First-principles data

formula & system & functional & remark & E(0/-1) − E_V, with E_V of amorphous ZrO2 [eV] & E_C − E_t (0/-1, a-ZrO2) [eV] & E(0/-1) − E_V, with E_V of amorphous Al2O3 [eV] & E_C − E_t (0/-1, a-Al2O3) [eV] \\
\hline
extra O atom at an interstitial site near the amorphous ZrO2/amorphous Al2O3 interface & 1.2 Å from interface 2 inside amorphous Al2O3, coordinated by 1 Al + 1 O + 1 Zr in the 0 charge state and by 2 Al + 1 Zr in the -2 state & HSE & one site in one model; a metastable level; this method missed its lab check & 2.60 & 2.46 & 2.25 & 3.19 \\